Sr2BiBr2 (I4/mmm, no. 139) / GAM (remark: doubtful) / density of electronic states g(E) within roughly 0.2 eV on either side of the Fermi level 0.702 states/eV per atom
KAsF4 (C2, no. 5) / DFT (PBEsol) / mean atomic volume 17.3 Å³/atom
Pb4Se2STe (Cm, no. 8) / DFT-LDA / arithmetic mean of the Voigt and Reuss shear moduli 32.86 GPa / polycrystalline Young's modulus (Hill) 82.59 GPa / largest normal-mode wavenumber at the simulation cell's Brillouin-zone center 176.5 cm⁻¹ / ν (Hill average) 0.257 / speed of sound (longitudinal, polycrystalline) 3.409 km/s / polycrystalline transverse sound velocity 1.951 km/s
iron mononitride (FeN) (I4/mmm, no. 139) / MACE-MPA-0 (machine-learned potential) / largest normal-mode wavenumber at the simulation cell's Brillouin-zone center 249.4 cm⁻¹
Ag5Sn (C2) / r2SCAN+SOC (remark: doubtful: it includes the strain energy of another functional's geometry) / formation energy 0.02 eV atom⁻¹
trigonal barium disilicide, -2.25% biaxial strain parallel to (11-20) / r2SCAN meta-GGA (remark: doubtful: two programs disagree under PBEsol) / bulk resistivity at room temperature 28.7 uOhm cm
TiTaO4 (I41md) / SevenNet-l3i5 (machine-learned potential) / formation energy -2.86 eV atom⁻¹
SbScO3 (R3m, no. 160) / r2SCAN meta-GGA / CBM effective mass 0.61 mₑ
HfMoS2Te2 (P-6m2) / DFT-LDA (remark: without LO-TO splitting) / top zone-centre optical mode 367 cm⁻¹
CdPbS2 (R3m), on the lattice of CdHgS2 / MACE-MPA-0 (machine-learned potential) / lowest optical-branch frequency at the BZ center (negative for an imaginary mode) -41.11 cm⁻¹
LaScNi2Ga2 (P-3m1, no. 164), in the unit cell of LaScNi2Sn2 / DFT (PBEsol) (remark: doubtful: a control may not isolate what it is meant to, or may not be quite as described) / ρλ product along [001] 20.24 10⁻¹⁶ Ω m²
Ni3As2O8 (P-1) / DFT (PBEsol) / compression modulus 97 GPa
TaCoGe (P63mc, no. 186) / SevenNet-l3i5 (machine-learned potential) / compression modulus 190 GPa
alpha-tantalum hemicarbide, -0.8% biaxial strain parallel to (11-20) / SCAN+rVV10 / density of electronic states g(E) within roughly 0.2 eV on either side of the Fermi level 0.228 states/eV per atom / total energy per atom referenced to zero strain 3.110 meV atom⁻¹ / average in-plane stress (tensile positive) -4.649 GPa
Cd2In3GaO8 (R-3m) / PET-OMAD-S (machine-learned potential) / elastic stiffness c44 38.66 GPa / ν (Hill average) 0.374 / speed of sound (longitudinal, polycrystalline) 5.325 km/s / polycrystalline transverse sound velocity 2.388 km/s / Θ_D (elastic) 338.7 K
BaAlAs2O8 (P-3m1), on the lattice of BaAlP2O8 / r2SCAN meta-GGA / nearest-neighbor distance averaged over all atoms 1.762 Å / mean distance d_avg of the 4 nearest atoms from the As site 1.651 Å
PdAuAgGa (I-4m2) / LDA (VWN) / density of electronic states g(E) within roughly 0.2 eV on either side of the Fermi level 0.419 states/eV per atom / mean Fermi speed 7.576 10⁵ m/s
MgCdHgS3 (P-4m2, no. 115) / DD-r2SCANH / theoretical E_gap 2.42 eV
cadmium telluride (CdTe) / r2SCAN meta-GGA / ν (Hill average) 0.344 / speed of sound (longitudinal, polycrystalline) 3.246 km/s / polycrystalline transverse sound velocity 1.583 km/s / Θ_D (elastic) 161.4 K; vs experiment: Poisson's ratio = 0.41 (zincblende), longitudinal speed of sound = 3.4 km/s (zincblende, 300 K), transverse speed of sound = 1.7 km/s (zincblende, 300 K), Debye temperature = 160 K (cubic)
ZnAu2GeS2Se2 (C2, no. 5) / r2SCAN+D3(BJ) / m_h* (harmonic average over directions) 0.317 mₑ
CdHgZn6S8 (P3m1) / Stillinger-Weber (force field) / lowest optical-branch frequency at the BZ center (negative for an imaginary mode) 27.70 cm⁻¹
TaMn4Ru (F-43m, no. 216), +2% (111) biaxial strain, out-of-plane dimension fixed / MACE-MPA-0 (machine-learned potential) / lowest optical-branch frequency at the BZ center (negative for an imaginary mode) -32.31 cm⁻¹
Ca2In2S5 (P-3m1, no. 164), -0.8% biaxial strain parallel to (0001) / r2SCAN+D3(BJ)-ATM / total energy per atom referenced to zero strain 1.015 meV atom⁻¹ / average in-plane stress (tensile positive) -0.821 GPa
SrPbWO6 (P312, no. 149) / DFT (PBEsol) / theoretical minimum direct band gap 1.599 eV